Computed values

AgInSe [Cmcm, #63] (on the lattice of KInSe) was studied in DFT (PBEsol), where its lowest optical phonon at the zone centre (negative if imaginary) equals -86.31 cm⁻¹.
Within hybrid DFT (HSE06), In$_{3}$Ga$_{4}$P$_{6}$As [R3m, #160] (+3% biaxial strain in the (0001) plane) is found to have a lowest optical phonon at the zone centre (negative if imaginary) of 37.21 cm⁻¹.
Within rVV10, CuZnCl3 [Cmc21] is found to have a lowest optical phonon at the zone centre (negative if imaginary) of -46.96 cm⁻¹.
Rb2TeS2 [Cmc21] was studied in DFT (LDA), where its lowest optical phonon at the zone centre (negative if imaginary) equals 57.72 cm⁻¹.
La2InSi [Fm-3m] was studied in SevenNet-0 (machine-learned potential), where its lowest optical phonon at the zone centre (negative if imaginary) equals 66.39 cm⁻¹.
Ti$_{2}$SiC [P4/mmm, #123] was studied in DFT (PBEsol), where its lowest optical phonon at the zone centre (negative if imaginary) equals 61.76 cm⁻¹.
Hf$_{2}$Mn$_{3}$Ir [R$\bar{3}$m, #166] was studied in hybrid DFT (HSE06) (remark: not the ground state), where its lowest optical phonon at the zone centre (negative if imaginary) equals 79.76 cm⁻¹.
Pt$_{4}$Ag$_{3}$ [I4/mmm, #139] was studied in DFT (r2SCAN), where its lowest optical phonon at the zone centre (negative if imaginary) equals 35.75 cm⁻¹.
L21 Co$_{2}$FeSi (+2.25% biaxial strain in the (001) plane, other dimensions held) was studied in DFT (PBEsol), where its lowest optical phonon at the zone centre (negative if imaginary) equals 210.1 cm⁻¹.
Within DFT (PBEsol), CSi3 [P-6m2] is found to have a lowest optical phonon at the zone centre (negative if imaginary) of 67.25 cm⁻¹.
Within PET-OMat-S (machine-learned potential), ordered In$_{0.75}$Ga$_{0.25}$Se$_{0.25}$S$_{0.75}$ [Pm, #6] (-3% biaxial strain in the (001) plane, other dimensions held) is found to have a lowest optical phonon at the zone centre (negative if imaginary) of 37.65 cm⁻¹.
Within DFT (PBEsol), Ti$_{2}$W [I4/mmm, #139] (-3% biaxial strain in the (001) plane) is found to have a lowest optical phonon at the zone centre (negative if imaginary) of 182.3 cm⁻¹.